DFT results

At the rev-vdW-DF2//r2SCAN+rVV10 level, the reaction Hf(OtBu)4 → Hf(OtBu)3* + OtBu* (Hf(OtBu)4 = tetrakis(tert-butoxo)hafnium) at a full inhibitor layer of 3-hexyne (bound by hexyne → C6H9* + ½ H2; 3.4 per nm²), less one molecule per cell, on bare W(110) slab (1.48 nm² of surface per supercell) (remark: not checked against measurements) shows an apparent barrier (transition state vs. separated reactants) of 1.96 eV, a transition-state destabilization by the inhibitor (positive if raised), inhibited minus uninhibited surface at their respective best sites of 4.20 eV and a reaction energy with the products still adsorbed, referenced to the separated reactants of 0.97 eV.
At the r2SCAN-D4//ωB97X-D3(BJ) level, gaseous FeCp2 (name: bis(cyclopentadienyl)iron) (remark: not checked against measurements; the ion is at best metastable) shows an EA (adiabatic) of -0.50 eV and a first VDE of the corresponding monoanion of 0.78 eV.
According to HSE06-D3(BJ)//r2SCAN+rVV10 with a ωB97M-V cluster correction, the reaction SiH2Cl2(g) → SiH2Cl* + Cl* (dissociative adsorption) at the two atoms of one dimer (bare Ge and bare Ge) on (001)-(2×1) surface of Si0.5Ge0.5 strained to silicon (−2.0%), hydrogen-terminated away from the reaction site (slab model with a 2.36 nm² lateral cell) (remark: r2SCAN+rVV10 missed its lab check on barriers; one random arrangement of the alloy) has an activation energy from the adsorbed state of 0.57 eV, an apparent activation energy (TS relative to the separated reactants) of -0.01 eV, a reverse reaction barrier of 1.67 eV and an overall energy barrier (largest rise from any state to a later one) of 0.57 eV.
According to RPBE ΔSCF on r2SCAN+rVV10 geometries, a Cl atom (bonded to 3 Rh of the surface) of reacted SiCl2 (split into ClSi (on Rh) and Cl (on Rh)) on Rh(111) (clean surface) (at a coverage of 1.01/nm²) (remark: not checked against measurements; other products may be lower) has a Cl 2p3/2 binding energy plus the adsorbate-free surface's work function minus the 2p3/2 binding energy of Cl bonded to Si in gaseous SiCl2 of -2.40 eV.
According to optB88-vdW//rev-vdW-DF2, the decomposition of surface-bound CH2COH to surface-bound CHCOH and hydrogen adatom on Ni(111) (remark: the same calculation in rev-vdW-DF2 missed its lab check; the saddle is mainly another motion than the bond's breaking) has a forward activation barrier from the adsorbed reactant of 0.28 eV.
According to rev-vdW-DF2, the dissociation of adsorbed HCN into adsorbed CN and H on the Hf/N-terminated HfN(100) surface (remark: this method missed its lab check) has a TS energy vs. gas-phase reactant of -0.97 eV.
At the detailed balance with unit sticking on rev-vdW-DF2 level, the Si-terminated MoSi2(10-11) slab (hexagonal bulk structure) with CH3C(CH3)NH adsorbed (remark: this method missed its lab check on binding energies) shows a log10 of the rate constant for desorption in s⁻¹ at 200 °C of -0.8, a log10 of the rate constant for desorption in s⁻¹ at 300 °C of 2.6 and a log10 of the rate constant for desorption in s⁻¹ at 400 °C of 5.0.
At the rev-vdW-DF2//r2SCAN+rVV10 level, the reaction Zn* + 2 HCl(g) + NMe3(g) → Zn vacancy holding 2 H + ZnCl2(NMe3)(g) at a top Zn atom (originally bonded to 3 O) on clean w-ZnO(10-10) (periodic surface cell, 1.34 nm² in area) (remark: not checked against measurements) shows an overall ΔE per removed atom of -2.21 eV.
At the r2SCAN ΔSCF on r2SCAN+rVV10 geometries level, an O atom (bonded to C; one of 4 alike) of intact adsorbed Mo(CO)6 on bare NiSi(010), in the setting Pnma, whose b is the shortest axis (coverage 0.89 per nm²) (remark: its lab check passed, but had no case like this; the thin slab distorts; the surface is metastable, as it has a lower form; at best metastable, as a reacted form is lower; a bond of the surface opens) shows an O 1s core-level binding energy relative to EF (calibrated against one experimental peak) of 532.72 eV.
At the r2SCAN+rVV10 level, the etch step (*O)2Si(OH)2 + HF(g) + H2O(g) → (*O)SiF(OH)2 + *OH + H2O(g) (HF breaking the Si-O back bond, with H2O as the proton's relay) on a-SiO2 with 4.1 OH/nm² (Si site with initial Si–O bond lengths of 1.60, 1.63, 1.64 and 1.64 Å, cell area 1.45 nm²) (remark: one patch of a glass that a learned potential made; one site of one small amorphous model; the surface is metastable, as it has a lower form) shows a lower limit of the imaginary vibrational frequency at the transition state of 339 1/cm.
According to rev-vdW-DF2//r2SCAN+rVV10, the reaction [C4H9S]* + Ta(NMe2)5 → NMe2* + [C4H9S]Ta(NMe2)4 (Ta(NMe2)5 = pentakis(dimethylamido)tantalum) at a full inhibitor layer of butanethiol (bound by BuSH → C4H9S* + ½ H2; 5.7 per nm²), less one molecule per cell, on bare Ru(0001) slab (1.57 nm² of surface per supercell) (remark: not checked against measurements; a structure isn't fully relaxed; an inhibitor lifts off the surface, over an unknown barrier; from a constrained structure, not a true saddle) has an apparent barrier (transition state vs. separated reactants) of 6.02 eV and an activation barrier from the adsorbed state of 6.63 eV.
According to DD-r2SCAN, As on In's site in CuAu-I ordered InGaAs2 (P-4m2) (an ordered alloy, in its lowest form at each charge) (remark: not checked against measurements) has a defect relaxation volume in charge state +1 at EF = E_VBM of -1.2 Å^3, a V_rel (q = +1, EF = CBM) of 14.7 Å^3, a dE_f/dε_∥ ((001) biaxial strain, tension positive, charge state +1, EF = E_VBM) of -29 meV/% and a change in formation energy per unit tensile strain under uniaxial stress along [100] of the tetragonal cell, charge state +1, Fermi level at the valence band maximum of -14 meV/%.
At the ωB97M-V//ωB97X-D3(BJ) level, gaseous VCl3(SH) (name: trichloro(sulfanyl)vanadium) shows an energy of the optimised cation relative to the vertically ionised molecule of -0.22 eV and an energy change of the anion on relaxation from the neutral geometry of -0.51 eV.
At the rev-vdW-DF2 level, the reaction NbH2(Cp)* → NbH2* + (Cp)* on Si-terminated NbSi2(10-12) (remark: this method puts whole depositions too far uphill; the surface itself rearranges) shows a ΔrE for separately adsorbed species of 1.88 eV.
At the LAK + Boltzmann transport with a constant mean free path level, Cu6BaAs2 (P4/mmm, #123) (at the r2SCAN equilibrium geometry) (remark: the same calculation in r2SCAN missed its lab check) shows an ordinary low-field Hall coefficient RH for B ∥ a at 295 K (negative for electrons) of 6.24 ×10⁻¹⁰ m³/C, a low-field ordinary Hall coeff. (295 K, B ∥ c, n-type negative) of -2.28 ×10⁻¹⁰ m³/C and an ordinary Hall coefficient R0 in the weak-field limit at 295 K, averaged over directions (negative for electron-like carriers) of 3.40 ×10⁻¹⁰ m³/C.
According to r2SCAN meta-GGA, sodium thallide (P63/mmc, #194) (at the r2SCAN equilibrium geometry) has a resistivity–mean free path product for transport along a, constant-λ approximation of 42.6 ×10⁻¹⁶ Ω m², a ρ₀λ product along c (constant mean free path approximation) of 280 ×10⁻¹⁶ Ω m² and a resistivity-mean free path product ρλ in the constant-λ approximation (from the orientationally averaged conductivity) of 59.3 ×10⁻¹⁶ Ω m².
According to rev-vdW-DF2, solid Ga(C7H9O2)3 (C7H9O2 has SMILES CC(=O)C1=C([O-])CCC1) (hypothetical molecular crystal isostructural with its aluminum counterpart, space group P21/c, 4 formula units per primitive cell) (remark: this method missed its lab check on differences between like compounds; this functional's sublimation energies depend on the pseudopotentials) has a sublimation energy excluding zero-point and thermal contributions of 189.4 kJ mol⁻¹, a molar enthalpy of sublimation at T = 298 K, taken as the electronic sublimation energy minus 2RT of 184.5 kJ mol⁻¹, an E(unrelaxed isolated molecule) − E(crystal per molecule) of 195.8 kJ mol⁻¹ and an energy change on relaxing an isolated molecule from its crystal geometry of -6.4 kJ mol⁻¹.
At the ωB97X-D3(BJ) level, gaseous SiF4(NMe3)⁻ (doublet, in loosely held pieces, anion of: tetrafluoro(trimethylamine)silicon) (remark: the ion is at best metastable) shows a ZPE of 3.593 eV.
According to transition-state theory on HSE06-D3(BJ)//r2SCAN+rVV10, the reaction SiH3CH3(g) → SiH2CH3* + H* (dissociative adsorption) at the two atoms of one dimer (bare Si and bare Si) on adsorbate-free Si(001)-2×1 with one As atom on the nearest crystallographically similar top site not bonded to the site (slab model with a 2.36 nm² lateral cell) (remark: r2SCAN+rVV10 missed its lab check on barriers) has a log₁₀ of the rate of crossing the barrier from the gas, per free site, in s⁻¹, at p = 1 Torr and T = 400 °C of 4.1, a log₁₀ of the rate of crossing the barrier from the gas, per free site, in s⁻¹, at p = 1 Torr and T = 600 °C of 3.6, a log₁₀ of the rate of crossing the barrier from the gas, per free site, in s⁻¹, at p = 1 Torr and T = 800 °C of 3.3, a log₁₀ of the rate of crossing the barrier from the gas, per free site, in s⁻¹, at p = 1 Torr and T = 1000 °C of 3.2, a log10 of the rate coefficient in s⁻¹ for crossing the barrier out of the adsorbed state at 400 °C of 10.2 and a log10 of the rate coefficient in s⁻¹ for crossing the barrier out of the adsorbed state at 600 °C of 10.7.
According to ωB97M-V//ωB97X-D3(BJ), the gas-phase dissociation MoCpF → MoF + Cp (remark: not checked against measurements) has a 0 K bond dissociation energy of 4.02 eV.
At the r2SCAN meta-GGA level, Pca2₁ HfO2 with 3.12% Sr on cation sites, compensated by vacancies on 1.56% of O sites (film orientation (001), biaxial strain 0%, one Hf31SrO63 SQS, switching path: uniform, via tetragonal) (remark: the same calculation in r2SCAN+rVV10 missed its lab check; the tetragonal structure is distorted; real films switch at far lower fields) shows a theoretical intrinsic coercivity from the steepest slope of the polarization-reversal path, forward of 17.2 MV/cm and an ideal coercive field from the steepest point of the switching energy profile, backward of 10.3 MV/cm.
According to ωB97M-V/SMD//B3LYP-D4 with 12 explicit outer waters, the aqueous half-reaction [VO(OH)3] + H2O + e⁻ ⇌ [VO(OH)3(H2O)]⁻ (remark: the method's mean absolute error on like measurements is 0.19 V) has a standard-state reduction potential referenced to SHE of 0.51 V.
According to RPBE//rev-vdW-DF2, the reaction Ti(CH3CH(CH2)CH3)CpCl2* + H* → TiCpCl2* + CH3CH(CH3)CH3* on Al-terminated Al3Ti(110) (remark: this method puts whole depositions too far uphill) has a ΔrE for separately adsorbed species of -2.11 eV.
At the PBEsol on r2SCAN+rVV10 geometries level, the perovskite polymorph of SrTiO3 ((001) film clamped to the lattice of SrRuO3, space group Cc, pseudocubic axes a ≤ b) (remark: not checked against measurements; its symmetry isn't settled) shows an average Born effective charge of Sr along the a axis of 2.55 e, an average Z*bb(Sr) of 2.55 e, a ⟨Z*cc⟩ of Sr of 2.53 e, an average Born effective charge of Ti along the a axis of 6.99 e, an average Z*bb(Ti) of 6.98 e and a ⟨Z*cc⟩ of Ti of 7.23 e.
At the HSE06 on r2SCAN geometries level, an O atom (bonded to 2 In and 1 Ga; 2.69 Å from the defect) at an O vacancy holding one H (charge -1; as H on metal; the missing O was bonded to 3 In and 1 Ga; nearest metals Ga at 1.6 Å, In at 2.3 Å, In at 2.6 Å, In at 3.0 Å and In at 3.6 Å) in amorphous In-Ga oxide (In:Ga = 3:1) (remark: such values missed their lab check; a learned potential made the glass; it may ionize in a larger cell; metals trap two of the electrons, and in HSE06 such forms are almost never as stable as charge +1) shows a nuclear quadrupole coupling constant C_Q of ¹⁷O of 5.59 MHz.
According to DFT (PBEsol), La-doped wurtzite AlN with La on 33.3% of cation sites (film orientation (0001), +3% biaxial strain, single quasi-random Al32La16N48 supercell, mono-domain) (remark: not checked against measurements) has an elastic stiffness C11 of 157 GPa, an elastic stiffness C12 of 86 GPa, an elastic stiffness C13 of 94 GPa, an elastic stiffness C33 of 207 GPa and an elastic stiffness C44 of 50 GPa.
At the RPBE//r2SCAN+rVV10 level, the reaction O-H* + SiCl4 → O-SiCl3* + HCl (first ligand exchange) on Si(100)-2×1 saturated with coadsorbed OH and H (one pair per dimer, all OH on one side of the row) (simulation box cross-sectional area: 1.18 nm2) (remark: not checked against measurements) shows an energy change on reactant adsorption (adsorbed minus separated) of 0.25 eV, an E_rxn (non-interacting reactants to non-interacting products) of 0.05 eV, an energy of reaction with all products still adsorbed, relative to the isolated reactants of 0.44 eV and an energy required to desorb the gaseous product of -0.39 eV.
At the HSE06 hybrid DFT level, substitutional Nb on the Mo site next to Se vacancy in freestanding 2H-MoSe2 monolayer (remark: such sites, shapes and spins missed their lab check) shows a net magnetic moment from spin at q = 0 of 1 Bohr magnetons, a separation between the Nb atom and its closest neighbour, Se, for q = 0 of 2.53 Å, an atomic charge of Nb by Bader partitioning, total charge 0 of 1.42 e, a net magnetic moment from spin at q = -1 of 0.0 Bohr magnetons, a separation between the Nb atom and its closest neighbour, Se, for q = -1 of 2.54 Å and an atomic charge of Nb by Bader partitioning, total charge -1 of 1.40 e.
According to PBEsol + a Boltzmann size-effect model, HfRuP (P-62m) ((10-11) top surface, current in that plane and perpendicular to [-12-10], single crystal with fully diffuse surfaces) (remark: not checked against measurements; its bulk resistivity comes from a calculation that missed its lab check; the lattice has imaginary phonons at 295 K in one or more functionals; the mean free path is too short for Boltzmann transport to be reliable) has an electrical resistivity as a 5 nm thin film at 295 K of 349 μΩ cm, an electrical resistivity as a 10 nm thin film at 295 K of 331 μΩ cm and an electrical resistivity as a 20 nm thin film at 295 K of 322 μΩ cm.
According to r2SCAN+rVV10, an N atom (in C11H24N3Zr; bonded to 2 C and Zr) of reacted ZrCp(NMe2)3 (turned into C11H24N3Zr (with H from the slab, on Ga and O)) on a-InGaZnO4 (6.9 OH/nm²) (at a coverage of 0.86/nm²) (remark: one small patch, and a learned potential made the glass; the surface is metastable, as it has a lower form; other products may be lower) has a N–C bond length of 1.45 Å, a N–Zr bond length of 2.09 Å and a vertical position with respect to the top non-H surface atom prior to adsorption of 3.4 Å.
At the transition-state theory on HSE06-D3(BJ)//r2SCAN+rVV10 with a ωB97M-V cluster correction level, the etch step (*N)2(*NH)SiF + H2O(g) → (*N)2SiF(OH)···*NH2 (H2O adding across the Si-N back bond (to *NH); biaxially strained by -4%) on β-Si3N4(0001) with 6.0 NH2 and 6.0 NH per nm² (1.38 nm² cell) (remark: r2SCAN+rVV10 missed its lab check on barriers) shows a base-10 logarithm of the reaction rate in s⁻¹ per unoccupied site, starting from the gaseous reactant at 1 Torr and 25 °C of -25.3, a base-10 logarithm of the reaction rate in s⁻¹ per unoccupied site, starting from the gaseous reactant at 1 Torr and 250 °C of -13.8, a base-10 logarithm of the reaction rate in s⁻¹ per unoccupied site, starting from the gaseous reactant at 1 Torr and 600 °C of -7.6, a common logarithm of the rate coefficient in s⁻¹ for crossing the barrier from the adsorbed state at 25 °C of -21.9, a common logarithm of the rate coefficient in s⁻¹ for crossing the barrier from the adsorbed state at 250 °C of -7.8 and a common logarithm of the rate coefficient in s⁻¹ for crossing the barrier from the adsorbed state at 600 °C of -0.4.
According to rev-vdW-DF2, the reaction 1/2 [RhCl(CO)2]2(g) + 4/3 SiH3CH3(g) → RhSi(s) + 1/3 SiHCl3(g) + 2 CO(g) + 11/6 H2(g) + 4/3 CH3(g) (remark: this method missed its lab check, putting depositions too far uphill) has a reaction energy from total electronic energies of 1.95 eV, a ΔG at 200 °C with each gas at 1 bar of -0.62 eV, a ΔG at 300 °C with each gas at 1 bar of -1.09 eV and a ΔG at 400 °C with each gas at 1 bar of -1.56 eV.